Simulation summary

InSb3P6O24 [Pc]
functional: r2SCAN shifted to the HSE06 gap
direct-transition absorption onset at α = 1 × 10⁴ cm⁻¹: 5.52 eV
calculated onset energy in excess of the band gap Eg: 0.61 eV
direct-transition absorption onset at α = 10 × 10⁴ cm⁻¹: 6.18 eV
direct absorption coefficient at 589 nm: 0.00 per μm
ideal solar cell efficiency for a 0.5 μm thick absorber with direct absorption only: 0.0 %

Fe2TiO5 [Cmc21]
functional: r2SCAN+U shifted to the HSE06 gap
direct-transition absorption onset at α = 1 × 10⁴ cm⁻¹: 3.83 eV
calculated onset energy in excess of the band gap Eg: 0.14 eV
direct-transition absorption onset at α = 10 × 10⁴ cm⁻¹: 4.06 eV
direct absorption coefficient at 589 nm: 0.00 per μm
ideal solar cell efficiency for a 0.5 μm thick absorber with direct absorption only: 0.3 %

WLuO4Cl [P-1]
functional: r2SCAN shifted to the HSE06 gap
direct-transition absorption onset at α = 1 × 10⁴ cm⁻¹: 5.19 eV
calculated onset energy in excess of the band gap Eg: 0.40 eV
direct-transition absorption onset at α = 10 × 10⁴ cm⁻¹: 5.73 eV
direct absorption coefficient at 589 nm: 0.00 per μm
ideal solar cell efficiency for a 0.5 μm thick absorber with direct absorption only: 0.0 %

SrCaSe2 [R-3m]
functional: r2SCAN+rVV10 shifted to the HSE06 gap
direct-transition absorption onset at α = 1 × 10⁴ cm⁻¹: 3.82 eV
calculated onset energy in excess of the band gap Eg: 0.84 eV
direct-transition absorption onset at α = 10 × 10⁴ cm⁻¹: 3.93 eV
direct absorption coefficient at 589 nm: 0.00 per μm
ideal solar cell efficiency for a 0.5 μm thick absorber with direct absorption only: 0.2 %

C15H11NO2S [P-1]
functional: r2SCAN+rVV10 shifted to the HSE06 gap
direct-transition absorption onset at α = 1 × 10⁴ cm⁻¹: 3.80 eV
calculated onset energy in excess of the band gap Eg: 0.41 eV
direct-transition absorption onset at α = 10 × 10⁴ cm⁻¹: 4.48 eV
direct absorption coefficient at 589 nm: 0.00 per μm
ideal solar cell efficiency for a 0.5 μm thick absorber with direct absorption only: 0.7 %

CH6ClNO [Pbcm]
functional: r2SCAN+rVV10 shifted to the HSE06 gap
direct-transition absorption onset at α = 1 × 10⁴ cm⁻¹: 6.98 eV
calculated onset energy in excess of the band gap Eg: 0.07 eV
direct-transition absorption onset at α = 10 × 10⁴ cm⁻¹: 7.56 eV
direct absorption coefficient at 589 nm: 0.00 per μm
ideal solar cell efficiency for a 0.5 μm thick absorber with direct absorption only: 0.0 %

Cu2KF5 [C2/c]
functional: r2SCAN shifted to the HSE06 gap
direct-transition absorption onset at α = 1 × 10⁴ cm⁻¹: 4.61 eV
calculated onset energy in excess of the band gap Eg: 0.04 eV
direct-transition absorption onset at α = 10 × 10⁴ cm⁻¹: 4.70 eV
direct absorption coefficient at 589 nm: 0.00 per μm
ideal solar cell efficiency for a 0.5 μm thick absorber with direct absorption only: 0.0 %

YbSrSi4N7 [P63mc]
functional: r2SCAN shifted to the HSE06 gap
direct-transition absorption onset at α = 1 × 10⁴ cm⁻¹: 3.75 eV
calculated onset energy in excess of the band gap Eg: 0.08 eV
direct-transition absorption onset at α = 10 × 10⁴ cm⁻¹: 4.23 eV
direct absorption coefficient at 589 nm: 0.00 per μm
ideal solar cell efficiency for a 0.5 μm thick absorber with direct absorption only: 0.5 %

Ac2CN2S2 [C2/m]
functional: r2SCAN shifted to the HSE06 gap
direct-transition absorption onset at α = 1 × 10⁴ cm⁻¹: 4.40 eV
calculated onset energy in excess of the band gap Eg: 0.32 eV
direct-transition absorption onset at α = 10 × 10⁴ cm⁻¹: 4.80 eV
direct absorption coefficient at 589 nm: 0.00 per μm
ideal solar cell efficiency for a 0.5 μm thick absorber with direct absorption only: 0.0 %

W2AgLaO8 [C2/m]
functional: r2SCAN shifted to the HSE06 gap
direct-transition absorption onset at α = 1 × 10⁴ cm⁻¹: 4.65 eV
calculated onset energy in excess of the band gap Eg: 0.18 eV
direct-transition absorption onset at α = 10 × 10⁴ cm⁻¹: 5.24 eV
direct absorption coefficient at 589 nm: 0.00 per μm
ideal solar cell efficiency for a 0.5 μm thick absorber with direct absorption only: 0.0 %

AgGaP2S6 [Pbca]
functional: r2SCAN+rVV10 shifted to the HSE06 gap
direct-transition absorption onset at α = 1 × 10⁴ cm⁻¹: 3.60 eV
calculated onset energy in excess of the band gap Eg: 0.27 eV
direct-transition absorption onset at α = 10 × 10⁴ cm⁻¹: 3.91 eV
direct absorption coefficient at 589 nm: 0.00 per μm
ideal solar cell efficiency for a 0.5 μm thick absorber with direct absorption only: 0.9 %

AgYSrCl6 [P-31c]
functional: r2SCAN+rVV10 shifted to the HSE06 gap
direct-transition absorption onset at α = 1 × 10⁴ cm⁻¹: 5.41 eV
calculated onset energy in excess of the band gap Eg: 0.08 eV
direct-transition absorption onset at α = 10 × 10⁴ cm⁻¹: 5.58 eV
direct absorption coefficient at 589 nm: 0.00 per μm
ideal solar cell efficiency for a 0.5 μm thick absorber with direct absorption only: 0.0 %

Ba3PbCl4F4 [P4mm]
functional: r2SCAN shifted to the HSE06 gap
direct-transition absorption onset at α = 1 × 10⁴ cm⁻¹: 5.62 eV
calculated onset energy in excess of the band gap Eg: 0.08 eV
direct-transition absorption onset at α = 10 × 10⁴ cm⁻¹: 5.91 eV
direct absorption coefficient at 589 nm: 0.00 per μm
ideal solar cell efficiency for a 0.5 μm thick absorber with direct absorption only: 0.0 %

NaLiUCl6 [P-31c]
functional: r2SCAN+U shifted to the HSE06 gap
direct-transition absorption onset at α = 1 × 10⁴ cm⁻¹: 4.74 eV
calculated onset energy in excess of the band gap Eg: 1.44 eV
direct-transition absorption onset at α = 10 × 10⁴ cm⁻¹: 5.31 eV
direct absorption coefficient at 589 nm: 0.00 per μm
ideal solar cell efficiency for a 0.5 μm thick absorber with direct absorption only: 0.3 %

PbK2P4O12 [I-4]
functional: r2SCAN shifted to the HSE06 gap
direct-transition absorption onset at α = 1 × 10⁴ cm⁻¹: 6.82 eV
calculated onset energy in excess of the band gap Eg: 0.17 eV
direct-transition absorption onset at α = 10 × 10⁴ cm⁻¹: 6.83 eV
direct absorption coefficient at 589 nm: 0.00 per μm
ideal solar cell efficiency for a 0.5 μm thick absorber with direct absorption only: 0.0 %

La2SF4 [R-3m]
functional: r2SCAN shifted to the HSE06 gap
direct-transition absorption onset at α = 1 × 10⁴ cm⁻¹: 4.86 eV
calculated onset energy in excess of the band gap Eg: 0.01 eV
direct-transition absorption onset at α = 10 × 10⁴ cm⁻¹: 5.10 eV
direct absorption coefficient at 589 nm: 0.00 per μm
ideal solar cell efficiency for a 0.5 μm thick absorber with direct absorption only: 0.0 %

C12H18BrN4O3Re [P-1]
functional: r2SCAN+rVV10 shifted to the HSE06 gap
direct-transition absorption onset at α = 1 × 10⁴ cm⁻¹: 4.86 eV
calculated onset energy in excess of the band gap Eg: 0.02 eV
direct-transition absorption onset at α = 10 × 10⁴ cm⁻¹: 4.89 eV
direct absorption coefficient at 589 nm: 0.00 per μm
ideal solar cell efficiency for a 0.5 μm thick absorber with direct absorption only: 0.0 %

Ga2SrSe4 [I422]
functional: r2SCAN+rVV10 shifted to the HSE06 gap
direct-transition absorption onset at α = 1 × 10⁴ cm⁻¹: 3.59 eV
calculated onset energy in excess of the band gap Eg: 0.83 eV
direct-transition absorption onset at α = 10 × 10⁴ cm⁻¹: 3.85 eV
direct absorption coefficient at 589 nm: 0.00 per μm
ideal solar cell efficiency for a 0.5 μm thick absorber with direct absorption only: 0.9 %

InCuF6 [R-3]
functional: r2SCAN shifted to the HSE06 gap
direct-transition absorption onset at α = 1 × 10⁴ cm⁻¹: 4.06 eV
calculated onset energy in excess of the band gap Eg: 0.04 eV
direct-transition absorption onset at α = 10 × 10⁴ cm⁻¹: 4.17 eV
direct absorption coefficient at 589 nm: 0.00 per μm
ideal solar cell efficiency for a 0.5 μm thick absorber with direct absorption only: 0.0 %

SrMg3TiN4 [Cm]
functional: r2SCAN shifted to the HSE06 gap
direct-transition absorption onset at α = 1 × 10⁴ cm⁻¹: 3.56 eV
calculated onset energy in excess of the band gap Eg: 0.18 eV
direct-transition absorption onset at α = 10 × 10⁴ cm⁻¹: 3.62 eV
direct absorption coefficient at 589 nm: 0.00 per μm
ideal solar cell efficiency for a 0.5 μm thick absorber with direct absorption only: 1.0 %

C13H14OS [P-1]
functional: r2SCAN+rVV10 shifted to the HSE06 gap
direct-transition absorption onset at α = 1 × 10⁴ cm⁻¹: 2.97 eV
calculated onset energy in excess of the band gap Eg: 0.09 eV
direct-transition absorption onset at α = 10 × 10⁴ cm⁻¹: 3.01 eV
direct absorption coefficient at 589 nm: 0.00 per μm
ideal solar cell efficiency for a 0.5 μm thick absorber with direct absorption only: 4.5 %

SmTlK2I6 [R3]
functional: r2SCAN+rVV10 shifted to the HSE06 gap
remark: 4f levels left out
direct-transition absorption onset at α = 1 × 10⁴ cm⁻¹: 3.86 eV
calculated onset energy in excess of the band gap Eg: 0.11 eV
direct-transition absorption onset at α = 10 × 10⁴ cm⁻¹: 3.93 eV
direct absorption coefficient at 589 nm: 0.00 per μm
ideal solar cell efficiency for a 0.5 μm thick absorber with direct absorption only: 0.1 %

C34H26 [P-1]
functional: r2SCAN+rVV10 shifted to the HSE06 gap
direct-transition absorption onset at α = 1 × 10⁴ cm⁻¹: 3.12 eV
calculated onset energy in excess of the band gap Eg: 0.12 eV
direct-transition absorption onset at α = 10 × 10⁴ cm⁻¹: 3.12 eV
direct absorption coefficient at 589 nm: 0.00 per μm
ideal solar cell efficiency for a 0.5 μm thick absorber with direct absorption only: 2.1 %

HoTaO4 [P2/c]
functional: r2SCAN shifted to the HSE06 gap
remark: 4f levels left out
direct-transition absorption onset at α = 1 × 10⁴ cm⁻¹: 6.14 eV
calculated onset energy in excess of the band gap Eg: 0.44 eV
direct-transition absorption onset at α = 10 × 10⁴ cm⁻¹: 6.36 eV
direct absorption coefficient at 589 nm: 0.00 per μm
ideal solar cell efficiency for a 0.5 μm thick absorber with direct absorption only: 0.0 %

C9H11NO4S [P21]
functional: r2SCAN+rVV10 shifted to the HSE06 gap
direct-transition absorption onset at α = 1 × 10⁴ cm⁻¹: 5.26 eV
calculated onset energy in excess of the band gap Eg: 0.10 eV
direct-transition absorption onset at α = 10 × 10⁴ cm⁻¹: 5.28 eV
direct absorption coefficient at 589 nm: 0.00 per μm
ideal solar cell efficiency for a 0.5 μm thick absorber with direct absorption only: 0.0 %

EuCs2P4O12 [I-4]
functional: r2SCAN shifted to the HSE06 gap
direct-transition absorption onset at α = 1 × 10⁴ cm⁻¹: 4.33 eV
calculated onset energy in excess of the band gap Eg: 1.16 eV
direct-transition absorption onset at α = 10 × 10⁴ cm⁻¹: 4.45 eV
direct absorption coefficient at 589 nm: 0.00 per μm
ideal solar cell efficiency for a 0.5 μm thick absorber with direct absorption only: 0.1 %

BaPtCl4 [I-4m2]
functional: r2SCAN+rVV10 shifted to the HSE06 gap
direct-transition absorption onset at α = 1 × 10⁴ cm⁻¹: 4.05 eV
calculated onset energy in excess of the band gap Eg: 0.59 eV
direct-transition absorption onset at α = 10 × 10⁴ cm⁻¹: 5.70 eV
direct absorption coefficient at 589 nm: 0.00 per μm
ideal solar cell efficiency for a 0.5 μm thick absorber with direct absorption only: 0.3 %

CaO2 [C2/c]
functional: r2SCAN shifted to the HSE06 gap
direct-transition absorption onset at α = 1 × 10⁴ cm⁻¹: 5.86 eV
calculated onset energy in excess of the band gap Eg: 0.69 eV
direct-transition absorption onset at α = 10 × 10⁴ cm⁻¹: 6.03 eV
direct absorption coefficient at 589 nm: 0.00 per μm
ideal solar cell efficiency for a 0.5 μm thick absorber with direct absorption only: 0.0 %

SrSiN2 [C2/c]
functional: r2SCAN shifted to the HSE06 gap
direct-transition absorption onset at α = 1 × 10⁴ cm⁻¹: 4.23 eV
calculated onset energy in excess of the band gap Eg: 0.60 eV
direct-transition absorption onset at α = 10 × 10⁴ cm⁻¹: 4.88 eV
direct absorption coefficient at 589 nm: 0.00 per μm
ideal solar cell efficiency for a 0.5 μm thick absorber with direct absorption only: 0.1 %

C11H12AgBrN2 [P-1]
functional: r2SCAN+rVV10 shifted to the HSE06 gap
direct-transition absorption onset at α = 1 × 10⁴ cm⁻¹: 4.05 eV
calculated onset energy in excess of the band gap Eg: 0.18 eV
direct-transition absorption onset at α = 10 × 10⁴ cm⁻¹: 4.07 eV
direct absorption coefficient at 589 nm: 0.00 per μm
ideal solar cell efficiency for a 0.5 μm thick absorber with direct absorption only: 0.0 %

CsKAuH3 [P63/mmc]
functional: r2SCAN shifted to the HSE06 gap
direct-transition absorption onset at α = 1 × 10⁴ cm⁻¹: 3.54 eV
calculated onset energy in excess of the band gap Eg: 0.34 eV
direct-transition absorption onset at α = 10 × 10⁴ cm⁻¹: 3.62 eV
direct absorption coefficient at 589 nm: 0.00 per μm
ideal solar cell efficiency for a 0.5 μm thick absorber with direct absorption only: 1.0 %

VOF3 [P21/c]
functional: r2SCAN+rVV10 shifted to the HSE06 gap
direct-transition absorption onset at α = 1 × 10⁴ cm⁻¹: 5.42 eV
calculated onset energy in excess of the band gap Eg: 0.07 eV
direct-transition absorption onset at α = 10 × 10⁴ cm⁻¹: 5.67 eV
direct absorption coefficient at 589 nm: 0.00 per μm
ideal solar cell efficiency for a 0.5 μm thick absorber with direct absorption only: 0.0 %